Simulation summary

At the GGA-PBEsol level, Rh2Co2PtAl5 (C2/m) shows a mean distance d_avg of the 14 nearest atoms from the Rh site of 2.722 Å.